In₈IrYb₂ (space group P4/mmm); r2SCAN; electrons per atom (filled shells, In 5s) 1.0; band centre from the Fermi level (filled shells, In 5s) -5.64 eV; electrons per atom (filled shells, In 5p) 1.9; band centre from the Fermi level (filled shells, In 5p) -3.20 eV
Be₂SrNa₂F₈ (space group R3̄m); r2SCAN; energy above hull 16 meV/atom; cohesive energy 4.98 eV/atom; density 3.41 g/cm³
CuLa₃O (space group Pnma); r2SCAN; nearest neighbours (La–O) 2.58 Å; nearest neighbours (La–Cu) 2.96 Å
La3AuAl3Ge2 (space group P-62m); r2SCAN; electrons per atom (filled shells, La 5d) 2.2; band centre from the Fermi level (filled shells, La 5d) -2.45 eV; electrons per atom (filled shells, La 4f) 0.2; band centre from the Fermi level (filled shells, La 4f) -1.81 eV; electrons per atom (filled shells, Au 5d) 9.5; band centre from the Fermi level (filled shells, Au 5d) -5.73 eV